Computed values

At the r²SCAN ΔSCF level, a Zn atom (with a share of the trapped electrons; neighbours O at 1.91, 1.97 and 2.25 Å; nearest metal Zn at 2.49 Å; 4.9 Å from the defect) at interstitial H (charge -1; as a hydroxyl; nearest metals Zn at 2.5 Å, Zn at 2.5 Å, Zn at 2.8 Å, Zn at 2.9 Å and Ga at 3.0 Å) in amorphous Ga-Zn oxide (Ga:Zn = 1:5) (remark: not checked against measurements; a learned potential made the glass; metals trap two of the electrons, and in HSE06 such forms are almost never as stable as charge +1; includes a lasting rearrangement of the glass; without the cell's charged background, about 0.2 eV higher per unit of positive charge) shows a Zn 2p core-level binding energy shift relative to the Zn average in the defect-free film of 0.24 eV.